Computed values

Q: What does r²SCAN give for a Ga atom (bonded to 4 O; 3.36 Å from the defect) at interstitial H (charge -1; as a hydroxyl; nearest metals Zn at 2.5 Å, In at 2.7 Å, Ga at 2.9 Å, In at 3.0 Å and In at 3.0 Å) in amorphous phase of InGaZnO4 (270 K/ps quench) (remark: not checked against measurements; a learned potential made the glass; it may ionize in a larger cell; metals trap two of the electrons, and in HSE06 such forms are almost never as stable as charge +1; without the cell's charged background, about 0.2 eV higher per unit of positive charge; with the core hole its sign may differ)?
A: The Ga 1s BE shift (initial state only) vs. mean Ga BE of the defect-free film is 0.04 eV and the Ga 1s binding energy shift in the initial-state approximation, relative to the same atom without the defect is 0.12 eV.